First-principles data

AlWO4 (C2/m, monoclinic); Boltzmann equation in r2SCAN+U; coherence fraction κC/κL at 300 K (r2SCAN+U, BTE): 1.47 %; lattice thermal conductivity anisotropy κ_max/κ_min at 300 K (r2SCAN+U, BTE): 2.36; smallest principal value of the lattice thermal conductivity tensor at 300 K from the Boltzmann transport equation with r²SCAN+U: 18.73 W m-1 K-1; mean relative phonon linewidth at 300 K (BTE, r2SCAN+U): 0.87 %; κl,avg (300 K, phonon BTE, r2SCAN+U): 32.29 W m-1 K-1